Relaxed structures from a DFT study of the gas-phase oxygen transfer MoBr4 + N2O → MoOBr4 + N2

They can include metastable forms and fragments. Learned potentials proposed many of the starting structures.

The products' complex (4 Br, 1 Mo, 2 N and 1 O atoms, triplet), relaxed in ωB97X-D3(BJ):
8
pbc="F F F"
Mo -0.734 -0.414 0.574
Br -1.732 0.796 -1.425
Br -0.479 -1.682 -1.614
Br 1.216 -1.51 1.502
Br -0.396 1.679 1.744
N 2.51 1.363 -1.241
N 1.609 0.879 -0.864
O -1.995 -1.11 1.324

The reactants' complex (4 Br, 1 Mo, 2 N and 1 O atoms, triplet), relaxed in ωB97X-D3(BJ):
8
pbc="F F F"
Mo 0.449 0.914 0.38
Br 0.375 -0.723 2.103
Br -1.363 2.427 0.193
Br 2.105 2.355 1.273
Br 1.556 0.225 -1.609
N -0.737 -2.813 -0.965
N -1.031 -1.759 -0.784
O -1.354 -0.626 -0.59
